Simulation summary

With rev-vdW-DF2, we obtain for rhombohedral Sc₂PbS (space group R3m) a calculated density of 6.47 g/cm3, an E_hull (compound itself excluded from the hull) of 33 meV atom⁻¹ and a DOS at the Fermi level of 0.59 per eV per atom.

With DFT (r2SCAN), we obtain for tetragonal CdGaAlTe₄ (space group I4̄) a calculated density of 5.19 g/cm3, an E_hull (compound itself excluded from the hull) of 0 meV atom⁻¹ and an E_coh of 2.90 eV per atom.

Calculations on orthorhombic Ca₂Zn₃Sn₆ (space group Cmcm) with DFT (r2SCAN) yield a calculated density of 6.06 g/cm3, an E_hull (compound itself excluded from the hull) of 36 meV atom⁻¹, an E_coh of 2.83 eV per atom and a DOS at the Fermi level of 0.23 per eV per atom.

With r²SCAN+D4, we obtain for monoclinic C₄H₂ON₃ClF₆ (space group P2₁/c) a calculated density of 1.85 g/cm3 and an E_hull (compound itself excluded from the hull) of 93 meV atom⁻¹.

With DFT (r2SCAN), we obtain for rhombohedral Y₂CuSe (space group R3̄m) a calculated density of 5.59 g/cm3, an E_hull (compound itself excluded from the hull) of 91 meV atom⁻¹, an E_coh of 4.73 eV per atom and a DOS at the Fermi level of 0.69 per eV per atom.

Calculations on monoclinic LaOsSi₂ (space group P2₁/m) with DFT (r2SCAN) yield a calculated density of 8.29 g/cm3, an E_hull (compound itself excluded from the hull) of -34 meV atom⁻¹, an E_coh of 6.14 eV per atom and a DOS at the Fermi level of 0.37 per eV per atom.

Calculations on Mg2ZnP2 (space group P3m1) with r²SCAN+rVV10 yield a calculated density of 3.22 g/cm3, an E_hull (compound itself excluded from the hull) of 12 meV atom⁻¹ and an E_coh of 3.12 eV per atom.

Calculations on cubic Y₁₂Co₆Ge (space group Im3̄) with DFT (r2SCAN) yield a calculated density of 5.50 g/cm3, an E_hull (compound itself excluded from the hull) of 42 meV atom⁻¹, an E_coh of 4.46 eV per atom and a DOS at the Fermi level of 0.50 per eV per atom.

Calculations on cubic ordered Hf₀.₂₅Zr₀.₇₅C (space group Pm3̄m) with DFT (r2SCAN) yield a calculated density of 8.03 g/cm3, an E_hull (compound itself excluded from the hull) of 4 meV atom⁻¹, an E_coh of 7.76 eV per atom and a DOS at the Fermi level of 0.12 per eV per atom.

With r²SCAN+rVV10, we obtain for rhombohedral BaZr(BO₃)₂ (barium zirconium borate) (space group R3̄c) a calculated density of 4.43 g/cm3, an E_hull (compound itself excluded from the hull) of -10 meV atom⁻¹ and an E_coh of 7.01 eV per atom.

With DFT (r2SCAN), we obtain for orthorhombic Ca₃Ag₃Al₈ (space group Immm) a calculated density of 3.88 g/cm3, an E_hull (compound itself excluded from the hull) of 30 meV atom⁻¹, an E_coh of 3.40 eV per atom and a DOS at the Fermi level of 0.26 per eV per atom.

Calculations on tetragonal CeCr₂Si₂C (space group P4/mmm) (without spin polarization) with DFT (r2SCAN) yield a calculated density of 6.27 g/cm3, an E_coh of 5.06 eV per atom and a DOS at the Fermi level of 0.768 per eV per atom.

Calculations on Li2Nd3In4 (space group C2/m) with DFT (r2SCAN) yield a calculated density of 6.44 g/cm3, an E_hull (compound itself excluded from the hull) of -4 meV atom⁻¹ and a DOS at the Fermi level of 0.41 per eV per atom.

Calculations on MoBr2Cl2 (space group Immm) with r²SCAN+D4 yield a calculated density of 4.17 g/cm3 and an E_hull (compound itself excluded from the hull) of 37 meV atom⁻¹.

When RuO4 (orthorhombic) is measured, the density is 3.29 g/cm³ (294 K). With r²SCAN+rVV10, we obtain for cubic RuO₄ (ruthenium tetroxide) (space group P4̄3n) a calculated density of 3.82 g/cm3, an E_hull (compound itself excluded from the hull) of 88 meV atom⁻¹ and an E_coh of 4.30 eV per atom.

Calculations on ilmenite-type manganese metastannate with DFT (r2SCAN) yield a calculated density of 6.12 g/cm3, an E_hull (compound itself excluded from the hull) of 33 meV atom⁻¹ and an E_coh of 4.88 eV per atom.

With DFT (r2SCAN), we obtain for tetragonal Zr₂AuBe₂ (space group P4/mbm) a calculated density of 8.43 g/cm3, an E_hull (compound itself excluded from the hull) of -57 meV atom⁻¹, an E_coh of 4.91 eV per atom and a DOS at the Fermi level of 0.50 per eV per atom.

Calculations on hexagonal Na₂CdSn (space group P6₃/mmc) with DFT (r2SCAN) yield a calculated density of 4.26 g/cm3, an E_hull (compound itself excluded from the hull) of -57 meV atom⁻¹, an E_coh of 1.90 eV per atom and a DOS at the Fermi level of 0.06 per eV per atom.

With DFT (r2SCAN), we obtain for orthorhombic Fe₁₄AlGe (space group Cmmm) a calculated density of 7.66 g/cm3, an E_hull (compound itself excluded from the hull) of 30 meV atom⁻¹, an E_coh of 4.60 eV per atom and a DOS at the Fermi level of 0.53 per eV per atom.

With DFT (r2SCAN), we obtain for rhombohedral Fe₃Al₂ (space group R3̄m) a calculated density of 5.43 g/cm3, an E_hull (compound itself excluded from the hull) of 133 meV atom⁻¹, an E_coh of 4.34 eV per atom and a DOS at the Fermi level of 0.45 per eV per atom.

Calculations on orthorhombic Ca₄Ga₃Ge (space group Pmm2) with DFT (r2SCAN) yield a calculated density of 3.55 g/cm3, an E_hull (compound itself excluded from the hull) of 22 meV atom⁻¹, an E_coh of 3.20 eV per atom and a DOS at the Fermi level of 0.50 per eV per atom.

Calculations on BaBS3 (space group P1) with DFT (r2SCAN) yield a calculated density of 3.15 g/cm3, an E_hull (compound itself excluded from the hull) of 43 meV atom⁻¹ and an E_coh of 4.70 eV per atom.

Calculations on tetragonal NdZnAsO (space group P4/nmm) with DFT (r2SCAN) yield a calculated density of 6.77 g/cm3 and an E_hull (compound itself excluded from the hull) of -91 meV atom⁻¹.

With DFT (r2SCAN), we obtain for orthorhombic PtVO₄ (space group Cmmm) a calculated density of 8.30 g/cm3, an E_hull (compound itself excluded from the hull) of 43 meV atom⁻¹ and an E_coh of 5.27 eV per atom.

Calculations on triclinic Ti₂V₄O₉ (space group P1̄) with r²SCAN+U yield a calculated density of 4.77 g/cm3 and an E_hull (compound itself excluded from the hull) of 31 meV atom⁻¹.

Calculations on monoclinic LuSc₃Mn₄Si₄ (space group Pm) with DFT (r2SCAN) yield a calculated density of 5.26 g/cm3, an E_hull (compound itself excluded from the hull) of 2 meV atom⁻¹, an E_coh of 4.67 eV per atom and a DOS at the Fermi level of 0.61 per eV per atom.

Calculations on tetragonal LaAg₂Si₂ (space group I4/mmm) with DFT (PBEsol) yield a calculated density of 7.15 g/cm3, an E_hull (compound itself excluded from the hull) of -39 meV atom⁻¹ and a DOS at the Fermi level of 0.27 per eV per atom.

With r²SCAN+U, we obtain for orthorhombic Mg₂FeO₄ (space group Cmmm) a calculated density of 3.92 g/cm3 and an E_hull (compound itself excluded from the hull) of 65 meV atom⁻¹.

With DFT (r2SCAN), we obtain for KGeON (space group Pca21) a calculated density of 3.88 g/cm3, an E_hull (compound itself excluded from the hull) of -66 meV atom⁻¹ and an E_coh of 4.26 eV per atom.

With DFT (r2SCAN), we obtain for Y2Ir2O7 (space group Fd-3m) a calculated density of 8.53 g/cm3, an E_hull (compound itself excluded from the hull) of -26 meV atom⁻¹, an E_coh of 6.16 eV per atom and a DOS at the Fermi level of 0.25 per eV per atom.

Calculations on LaCu3Fe4O12 (space group Im-3) with DFT (r2SCAN) yield a calculated density of 6.25 g/cm3, an E_hull (compound itself excluded from the hull) of -4 meV atom⁻¹, an E_coh of 5.00 eV per atom and a DOS at the Fermi level of 0.16 per eV per atom.

Calculations on cubic Ba₂MgSeO₆ (space group Fm3̄m) with DFT (r2SCAN) yield a calculated density of 6.22 g/cm3, an E_hull (compound itself excluded from the hull) of 36 meV atom⁻¹ and an E_coh of 4.77 eV per atom.